Simulation summary

Task: estimate the r2SCAN molecular dynamics result for a lattice O atom given an initial recoil energy in ZnGaInO$_{4}$ (layered, ordered Ga/Zn sites, lattice constants b < a < c, 1 Ga + 3 In neighbours, 182 atoms, T = 0 K, PKA direction [1 -0.25 -0.31], 65° from the nearest bond direction, impact parameter 0.7 Å on the O atom 4.5 Å along the path) (remark: this method missed its lab check in oxides; may be off, as a trajectory didn't conserve energy well; may depend on the k-points and the cell's size; from the kinematics of one head-on collision with a free atom).
Answer: lowest H ion impact energy that can deliver the threshold recoil for any residual damage 56.0 eV, lowest He ion impact energy that can deliver the threshold recoil for any residual damage 19.5 eV, lowest B ion impact energy that can deliver the threshold recoil for any residual damage 13.0 eV, lowest F ion impact energy that can deliver the threshold recoil for any residual damage 12.6 eV, lowest Ar ion impact energy that can deliver the threshold recoil for any residual damage 15.3 eV and lowest As ion impact energy that can deliver the threshold recoil for any residual damage 21.6 eV

Q: What does HISS give for S at the O site near the interface of a-HfO$_{2}$ on ML MoS$_{2}$ (0.9 Å into the amorphous HfO2 from interface 2, at a site bonded to 3 Hf, Fermi level at the VBM of monolayer MoS2, against orthorhombic S8 and O2 molecules) (remark: one site in one model; includes a wider rearrangement of the stack; not converged with the cell's size; not checked against measurements)?
A: The formation energy, charge state +4 is -2.36 eV and the formation energy, charge state +3 is -0.81 eV.

Q: What does PBEsol ΔSCF on r2SCAN+rVV10 geometries give for an S atom (bonded to H and C, and to 2 Co of the surface) of intact adsorbed BuSH on clean (0001) surface of cobalt (coverage 1.19 × 10¹⁴ cm⁻²) (remark: not checked against measurements; at best metastable, as a reacted form is lower)?
A: The core-level S 2p3/2 binding-energy shift (relative to S bonded to H and C in gaseous BuSH, after adding the adsorbate-free surface's work function) is -0.21 eV.

Task: estimate the r2SCAN+rVV10 on rev-vdW-DF2 geometries result for an ordered monolayer of the carboxylic acid C12H25NO2 (R-COOH → RCOO* + H*, R = 11-aminoundecyl, H* on a surface anion) on bare α-Al2O3(0001) (2.56 molecules per nm², 1 per cell) (remark: this kind of calculation missed its lab check; such changes were mostly too negative).
Answer: work function shift ΔΦ on coating (vacuum-level step, excluding band bending) -0.85 eV

Q: What does RPBE at r2SCAN's lattice give for a pair made of the hydrogen interstitial and a fluorine dopant on an oxygen site in MgO (charge 0, C3v symmetry, local vibrational mode: the 2nd highest of 2)?
A: The harmonic frequency is 1339 cm^-1.

Q: What does LAK on r2SCAN geometries give for the nearest metal to an H on metal at an O vacancy holding one H (charge -1; with two electrons trapped on metals) in amorphous indium-zinc oxide (1:5 In:Zn) (remark: such values missed their lab check; a learned potential made the glass; most sites may ionize in a larger cell; some sites include a lasting rearrangement of the glass; most sites are probably less stable than at charge +1)?
A: The magnitude of the ⁶⁷Zn quadrupole coupling constant C_Q, averaged over 16 sites where the metal is Zn is 17.7 MHz, the unsigned ⁶⁷Zn QCC (C_Q), min. over 16 Zn sites is 9.1 MHz, the largest absolute ⁶⁷Zn quadrupole coupling constant C_Q among 16 sites occupied by Zn is 36.7 MHz and the SD (1σ) of abs(C_Q) for ⁶⁷Zn over 16 Zn sites is 8.4 MHz.

Task: estimate the binary-encounter-Bethe (BEB) theory on G0W0 levels//ωB97X-D3(BJ) result for gaseous BMe(NMe3) (name: methyl(trimethylamine)boron) (remark: not checked against measurements).
Answer: electron energy at the ionization cross section maximum 68 eV

Q: What does r²SCAN give for Ru substituting for Al at the coincidence interface of RuAl(110) with O-terminated α-quartz SiO2(0001) (one antisite atom per 1.26 nm², matched at 10:6 surface cells, rotated by 0°, SiO2 strained by 1.1% and -1%) (remark: not checked against measurements; an idealized interface, with no sites tried inside the SiO2; the partner has distorted; the host has moments that may be an artifact; the interface was relaxed in a higher electronic state)?
A: The minimum segregation energy over all sites, relative to a substitutional site in bulk RuAl (negative if bound) is 0.01 eV.

Q: What does r²SCAN give for a near-interface interstitial H atom in the Al$_{2}$O$_{3}$-on-Al$_{0.25}$Ga$_{0.75}$N(0001) stack (at 4.6 Å from interface 2 into amorphous Al$_{2}$O$_{3}$ (Al$_{0.25}$Ga$_{0.75}$N (000$\bar{1}$), N face, against Al$_{2}$O$_{3}$), q = +1: bonded to 1 O, q = -1: bonded to 2 Al, E$_{F}$ at the VBM of Al$_{0.25}$Ga$_{0.75}$N, relative to the isolated H$_{2}$ molecule) (remark: one site in one model; not checked against measurements)?
A: The formation energy, charge state 0 is 2.33 eV and the formation energy, charge state -1 is 3.25 eV.

Q: What does r2SCAN+rVV10 give for the reaction Sn(NMe2)4 → Sn(NMe2)3* + NMe2* (dissociative adsorption) on Si(100)-p(2×2), bare, with buckled dimers (simulation cell of area 1.18 nm²) (remark: this method missed its lab check on barriers; a lower path may exist; no saddle was found; the barrier from the intact adsorbed state is unknown)?
A: The E$_{TS}$ − E$_{IS}$ (activation barrier from the start of the path) is 0.00 eV.

Q: What does r²SCAN give for TiBaO$_{3}$ (space group P4mm, #99) (tetragonal perovskite phase)?
A: The q$_{Bader}$(Ti), 6-fold O-coordinated site is 2.28 e.

Q: What does ωB97M-V//ωB97X-D3(BJ) give for the gas-phase silylation Ir(cod)Cp + SiH4 → Ir(SiH3)(cod) + CpH (cod: 1,5-cyclooctadiene) (remark: not checked against measurements; a lower saddle may exist)?
A: The TS enthalpy at 298 K relative to separated reactants (singlet pathway, step 2 of 2) is 119.0 kJ mol⁻¹.

Q: What does rev-vdW-DF2 give for AlH(N(CH$_{3}$)$_{2}$)2(ad) on the (110) face of RuAl ending in a mixed Al–Ru layer (remark: this method missed its lab check)?
A: The adsorption energy E$_{ads}$ (negative = bound) is -3.48 eV and the formation energy referenced to solid Al and gas-phase CH$_{4}$, NH$_{3}$ and H$_{2}$ is 0.17 eV.

Task: estimate the ωB97M-V/SMD//B3LYP-D4 result for the wet-etch step in which H$_{3}$PO$_{4}$ in water breaks the Cd-S bond of the CdS cluster model Cd(OH)(H$_{2}$O)$_{2}$-SH (direct mechanism with no adduct intermediate, 3 additional explicit waters, etchant concentration 1 mol/L) (remark: this method missed its lab check; includes the metal's uptake of water; the metal may hold too few waters).
Answer: reactant complex (RC) electronic energy relative to infinitely separated reactants -138.9 kJ mol⁻¹, electronic energy of the transition state relative to the separated reactants (2 Cd-O bonds form and Cd-S breaks) -81.4 kJ/mol and E$_{el}$(product complex) − E$_{el}$(separated reactants) -82.7 kJ mol⁻¹

Task: estimate the LAK on r2SCAN+rVV10 geometries result for 2H-MoTe2 (P63/mmc) with Ge on 2.08% of the Te sites (5.4×10²⁰ cm⁻³) (bulk layered crystal, periodic array of neutral dopants, at the undoped r2SCAN+rVV10 lattice, no spin-orbit coupling) (remark: not checked against measurements).
Answer: dopant-induced shift of the lowest CBM sublevel -0.011 eV, unfolded spectral weight of the lowest component of the split conduction band minimum 80 %, doping-induced shift of the second-lowest level of the split conduction band edge 0.057 eV and spectral weight (split conduction band edge, 2nd-lowest level) 10 %

Task: estimate the PBEsol on r2SCAN geometries result for vacancy-mediated tungsten diffusion in AlV$_{2}$C (space group P6$_{3}$/mmc, #194) (on the Al sublattice, in a pair with one Al vacancy) (remark: not checked against measurements).
Answer: E$_{b}$(solute–vacancy), with E$_{b}$ > 0 for attraction -0.02 eV